{"compound": "Te2As2S", "space_group": "R-3m", "method": "r2SCAN+D3(BJ)", "effective mass of electrons [mₑ]": 0.11}
{"compound": "ordered Mg0.2Cd0.8S", "space_group": "I-4m2", "method": "DFT-PBEsol", "effective mass of electrons [mₑ]": 0.15}
{"compound": "SrCdAsI", "space_group": "R-3m", "method": "HSE06+D3(BJ)", "effective mass of electrons [mₑ]": 0.17}
{"compound": "magnesium fluosilicate", "space_group": "R-3", "method": "HSE03", "effective mass of electrons [mₑ]": 0.57}